First-principles data

| Formula | Case | Theory | Remark | Result |
|---|---|---|---|---|
| amorphous sp² network of BN | one He atom, saddle-point configuration at one amorphous cell's B9N9 ring bottleneck, nearest atom 2.19 Å from the center in the gas-free matrix, minimum penetrant–matrix distance He–N 2.30 Å | r2SCAN+rVV10 | the glass is a bond-switching model | harmonic wavenumber of the guest with the glass held still (highest mode) 510 cm-1; harmonic wavenumber of the guest with the glass held still (2nd highest mode) 190 cm-1 |
| densified vitreous SiO2 | one CH4 molecule, site of lowest insertion energy in one supercell, nearest atom of the unperturbed glass 2.84 Å from its center, tightest contact H–O 2.25 Å, thermal motion neglected | r2SCAN+rVV10 | the glass is a bond-switching model | harmonic wavenumber of the guest with the glass held still (13th highest mode) 240 cm-1; harmonic wavenumber of the guest with the glass held still (14th highest mode) 180 cm-1; harmonic wavenumber of the guest with the glass held still (15th highest mode) 120 cm-1 |
| phosphosilicate glass with one P to eight Si (modelled as Si32P4O74) | one HF molecule, at one cell's bottleneck, in a ring of 6 Si, 2 P and 8 O atoms, centred 2.18 Å from the nearest atom of the undisturbed glass, closest contact H to O 1.66 Å, at the transition state | r2SCAN+rVV10 | the glass is a bond-switching model | harmonic wavenumber of the guest with the glass held still (highest mode) 3570 cm-1; harmonic wavenumber of the guest with the glass held still (2nd highest mode) 870 cm-1; harmonic wavenumber of the guest with the glass held still (3rd highest mode) 540 cm-1; harmonic wavenumber of the guest with the glass held still (4th highest mode) 230 cm-1; harmonic wavenumber of the guest with the glass held still (5th highest mode) 180 cm-1 |
| fluorosilicate glass (SiOF) with 7% F (modelled as Si36F8O68) | one NO molecule, at one cell's lowest site, centred 3 Å from the nearest atom of the undisturbed glass, closest contact N to O 3.03 Å, at rest | r2SCAN+rVV10 | the glass is a bond-switching model; the search can miss sites where the gas takes an electron or reacts | harmonic wavenumber of the guest with the glass held still (highest mode) 1990 cm-1; harmonic wavenumber of the guest with the glass held still (2nd highest mode) 140 cm-1; harmonic wavenumber of the guest with the glass held still (3rd highest mode) 100 cm-1; harmonic wavenumber of the guest with the glass held still (4th highest mode) 90 cm-1; harmonic wavenumber of the guest with the glass held still (5th highest mode) 60 cm-1; harmonic wavenumber of the guest with the glass held still (6th highest mode) 40 cm-1 |